Calculated properties

## SiO2(101) (α-cristobalite, 4.9 single silanols/nm²), band of the antisymmetric deformation of CH3 bonded to N (mixed with the umbrella of CH3 bonded to N; 12 modes per cell) at the reacting site after the step La-O-H* + Hf(NMe2)4 → La-O-Hf(NMe2)3* + HNMe2 (earlier: LaCp3 binds at O-H and loses Cp as CpH, then H2O replaces the grafted group's Cp with OH, releasing CpH (twice)), simulation cell of 1.6 nm²
rev-vdW-DF2 results
remark: not checked against measurements; other bonds also changed, which the equation doesn't show; the product may have lower forms
infrared band strength per cell for out-of-plane polarisation: 19 km/mol